Simulation summary

[DFT-HSE06] Nd2O2(O2) [C2/m]: phonon thermal conductivity in the direction of highest conductivity at 300 K from HSE06 Boltzmann transport calculations = 11.13 W m⁻¹ K⁻¹
[AMSET (on r2SCAN's bands)] triclinic Tl2GeS3 [P-1, triclinic]: μn (photodiode) = 19.5 cm²/(V s), hole drift mobility in the photodiode = 8.4 cm²/(V s)
[DFT-HSE06] orthorhombic In3VO7 [Cmcm, orthorhombic]: smallest HSE06 direct gap between the first and second conduction bands near the band edge (up to 5 eV) = 0.10 eV, larger of the electron and hole density-of-states effective masses (HSE06) = 2.32 m_e
[DFT-r2SCAN] orthorhombic PbGa2O4 [Ama2, orthorhombic]: BTE-calculated LTC along the a axis at 300 K using r2SCAN = 1.16 W m⁻¹ K⁻¹, r2SCAN lattice thermal conductivity κL in the b direction at 300 K from the phonon Boltzmann equation = 1.32 W m⁻¹ K⁻¹, lattice thermal conductivity κL in the c direction at 300 K from the phonon BTE with the r2SCAN functional = 1.14 W m⁻¹ K⁻¹, MFP below which phonons contribute 50% of κ_lat at 300 K (r²SCAN, BTE) = 3.1 nm, directionally averaged lattice thermal conductivity κl at 300 K for a monoisotopic composition (Peierls–Boltzmann equation, r2SCAN) = 1.21 W m⁻¹ K⁻¹, 4-phonon to total scattering rate ratio for heat-carrying modes (phonon BTE, r2SCAN, 300 K) = 29.5 %